Simulation summary

Q: What does LAK on r2SCAN geometries give for a Ga atom (bonded to 4 O; 3.95 Å from the defect) at interstitial H (charge -1; as a hydroxyl; nearest metals Ga at 2.4 Å, In at 2.6 Å, In at 2.7 Å, Ga at 2.7 Å and Ga at 2.9 Å) in low-density a-InGaZnO4 model with ρ = 5.53 g·cm⁻³ (remark: such values missed their lab check; a learned potential made the glass; metals trap two of the electrons, and in HSE06 such forms are almost never as stable as charge +1)?
A: The C_Q (e²qQ/h) of ⁷¹Ga is -19.5 MHz.

Q: What does DD-r2SCAN give for an iron substitutional (FeSi) in Si (total magnetic moment 3 μB for q = +1 and 4 μB for q = 0) (remark: the spin is unsure; from an extrapolated curve; such barriers missed their lab check, and real ones can be far lower)?
A: The E_b,p (classical, CC diagram, q = 0 before capture) is 0.03 eV.

Task: estimate the r2SCAN result for a nickel substitutional (NiGe) in Ge (total magnetic moment 2 μB for q = 0 and 1 μB for q = -1) (remark: the spin is unsure; the carrier changes its orbital on the way; from an extrapolated curve; such barriers missed their lab check, and real ones can be far lower).
Answer: E_b,p (classical, CC diagram, q = -1 before capture) 0.10 eV

Q: What does HSE06 ΔSCF on r2SCAN+rVV10 geometries give for an N atom (in C3H9AlNO; bonded to 2 H and Al; accepting an H bond from O) of the adsorbed product of the step O-AlMe(OiPr)* + NH3 → O-Al(NH2)(OiPr)* + CH4 (earlier: AlMe2(OiPr) monomer binds at O-H and loses Me as CH4) on silanol-terminated SiO2 (α-cristobalite, (101) face) with 4.9 single ≡Si–OH sites per nm² (surface concentration Γ = 0.61 nm⁻²) (remark: its lab check passed, but had no case like this; the product may have lower forms)?
A: The E_B(N 1s) (adsorbate-free surface E_vac = 0, calibrated to one experimental line) is 404.03 eV.

Task: estimate the HSE06+D3(BJ)//r2SCAN+rVV10 result for an adsorbed zinc cluster of 6 atoms on clean monoclinic HfO2(-111) (no reaction with the surface) (remark: the same calculation in r2SCAN+rVV10 missed its lab check).
Answer: energy of the heaped or upright form less the flat-lying form 0.04 eV

Task: estimate the transition-state theory on optB88-vdW//r2SCAN+rVV10 result for the reaction Ru(tmm)(CO)3 → C7H5O3Ru* + H* (by C-H scission; Ru(tmm)(CO)3 = tricarbonyl(trimethylenemethane)ruthenium) at a full inhibitor layer of 2,2,6,6-tetramethyl-3,5-heptanedione (enol) (bound by Hthd → C11H19O2* + ½ H2; 1.9 per nm²) on bare Ru(0001) (1.57 nm² cell, gas at 10 Pa) (remark: not checked against measurements; an unconfirmed saddle; assumes that the H is carried off; the inhibitors move aside, over an unknown barrier; the top may be a constrained point on the way into the layer; with estimated vibrations).
Answer: log10 of the net rate per site in s⁻¹ at 150 °C, ignoring competing reactions -21.3, log10 of the net rate per site in s⁻¹ at 250 °C, ignoring competing reactions -17.5 and log10 of the net rate per site in s⁻¹ at 350 °C, ignoring competing reactions -14.8

Task: estimate the r2SCAN-D4//ωB97X-D3(BJ) result for the gas-phase dissociative ionization e⁻ + BF3(PMe3) → BF2(PMe3)⁺ + F + 2 e⁻ (remark: not checked against measurements).
Answer: 0 K thermochemical limit for the reaction 11.75 eV

Task: estimate the ωB97M-V/SMD//B3LYP-D4 with no outer waters result for [Hf(NH3)(OH)4(H2O)] (solvent: water) (dist. oct., spin mult. 1).
Answer: Hf-NH3 bond order (Wiberg) 0.32, lowest Wiberg index between hafnium and a hydroxo ligand 0.75, highest Wiberg bond index (WBI) between Hf and a hydroxide ligand 0.83 and WBI(Hf–OH₂) 0.28

Q: What does collision-limit rate theory on PW6B95-D3(BJ)//ωB97X-D3(BJ) give for the gas-phase protolysis CuCl + HN(CH3)2 → Cu(N(CH3)2) + HCl (remark: the same calculation in ωB97M-V missed its lab check on rates; no saddle was found, and the real rate may be far lower; the pair may be trapped as a complex)?
A: The log10 of an upper limit on the rate constant (cm³ molecule⁻¹ s⁻¹) at 100 °C in the high-pressure limit is -30.4, the log10 of an upper limit on the rate constant (cm³ molecule⁻¹ s⁻¹) at 200 °C in the high-pressure limit is -25.9, the log10 of an upper limit on the rate constant (cm³ molecule⁻¹ s⁻¹) at 300 °C in the high-pressure limit is -23.0 and the log10 of an upper limit on the rate constant (cm³ molecule⁻¹ s⁻¹) at 400 °C in the high-pressure limit is -20.9.

Q: What does LAK + Boltzmann transport with a constant mean free path give for YPtSi (Pnma) (r2SCAN structure, axes b < a < c) (remark: the same calculation in r2SCAN missed its lab check; a component's sign depends on the scattering that is assumed; so anisotropic that a polycrystal's value can lie far from the mean)?
A: The weak-field ordinary Hall coefficient at 295 K with the magnetic field along the a axis is 4.82 ×10⁻¹⁰ m³/C, the low-field Hall coefficient R_0 for H ∥ b at T = 295 K is -1.73 ×10⁻¹⁰ m³/C, the weak-field ordinary Hall constant at 295 K for a c-axis field (positive if hole-like) is 3.16 ×10⁻¹⁰ m³/C and the directionally averaged low-field Hall coefficient R_0 at T = 295 K is 2.08 ×10⁻¹⁰ m³/C.

Task: estimate the RPBE//rev-vdW-DF2 result for the reaction cyclo[C(C)CCHCHCH]* → CHCHCHC(C)C* on Ni/Si-terminated NiSi(111) (remark: the surface itself rearranges).
Answer: forward activation barrier from the adsorbed reactant 1.88 eV

Q: What does RPBE//rev-vdW-DF2 give for the reaction Zn(C2H5)* + MoO2F2* → Zn(C2H5)F* + MoO2F* on Mo(110) (remark: only an estimate, as no saddle converged; the top lies below the separated reactants or products)?
A: The activation energy E_a (reference: reactants adsorbed separately) is 0.65 eV.